Sb in place of one Ni atom in the top plane of the ferromagnetic Ni(111) surface
functional: BEEF-vdW on rescaled rev-vdW-DF2 geometries
remark: the same calculation in rev-vdW-DF2 missed its lab check on pure metals
substitutional formation energy E$_f$ (μ_Sb from gaseous SbH$_3$ minus 3/2 H$_2$, μ_Ni from ferromagnetic solid Ni): -2.94 eV
segregation energy ΔE$_{seg}$ referenced to a like site 4.0 Å beneath the surface (negative values favour this site): -1.57 eV

H substituting for one Si atom at a depth of 2.3 Å in Mo/Si-terminated tetragonal MoSi$_2$(110), including vacancy formation, with H sitting at the side of the vacancy
functional: rev-vdW-DF2
remark: this method missed its lab check on pure metals
substitution energy of H for Si, H from gaseous ½ H$_2$, Si returned to solid Si: 2.61 eV
segregation energy ΔE$_{seg}$ referenced to a like site 4.5 Å beneath the surface (negative values favour this site): 0.34 eV

substitutional Ge on the Ti site 1.0 Å below the Si-terminated C49-TiSi$_2$(021) surface, a < c < b, Ge relaxes away from the substitutional site
functional: rev-vdW-DF2
remark: this method missed its lab check on pure metals; the real surface would probably be partly covered by its own adatoms; metastable, as the impurity lies lower away from the site
Ge_Ti defect formation energy with chemical potentials from solid Ge and solid Ti: 2.57 eV

one Sc atom filling a single Al vacancy in the top atomic layer of the Al-terminated (110) facet of Al$_3$Ta
functional: BEEF-vdW on rescaled rev-vdW-DF2 geometries
remark: the same calculation in rev-vdW-DF2 missed its lab check on pure metals
Sc_Al defect formation energy with chemical potentials from solid Sc and solid Al: 0.35 eV
segregation energy ΔE$_{seg}$ referenced to a like site 5.3 Å beneath the surface (negative values favour this site): -0.69 eV

one H atom filling a single Al vacancy in the top atomic layer of the Al-terminated (100) facet of NiAl, including vacancy formation, with H sitting at the side of the vacancy
functional: rev-vdW-DF2
remark: this method missed its lab check on pure metals; the clean slab may be magnetic; metastable, as the impurity lies lower away from the site
substitution energy of H for Al, H from gaseous ½ H$_2$, Al returned to solid Al: 0.78 eV

single rhodium atom substituted into the ruthenium lattice 4.4 Å beneath the (10$\bar{1}$1) face
functional: r²SCAN+rVV10 on rescaled rev-vdW-DF2 geometries
remark: the same calculation in rev-vdW-DF2 missed its lab check on pure metals
Rh_Ru defect formation energy with chemical potentials from solid Rh and solid Ru: -0.02 eV

one indium atom incorporated on the titanium sublattice of TiSi at 3.1 Å below the Si/Ti-terminated (210) face, cell axes ordered b < c < a
functional: RPBE on rescaled rev-vdW-DF2 geometries
remark: the same calculation in rev-vdW-DF2 missed its lab check on pure metals
formation energy of substitutional In at the Ti site relative to InH$_3$(g) − 3/2 H$_2$(g) and Ti(s): 1.86 eV
segregation energy ΔE$_{seg}$ referenced to a like site 5.1 Å beneath the surface (negative values favour this site): -0.45 eV

Si/Ti-terminated (0001) face of Ti$_5$Si$_3$ with one nickel atom substituted at a top-layer silicon site
functional: r²SCAN+rVV10 on rescaled rev-vdW-DF2 geometries
remark: the same calculation in rev-vdW-DF2 missed its lab check on pure metals; the slab may have a lower magnetic state
energy change on replacing one Si with Ni (solid Si and ferromagnetic solid Ni reservoirs): 1.73 eV
segregation energy ΔE$_{seg}$ referenced to a like site 5.1 Å beneath the surface (negative values favour this site): -0.04 eV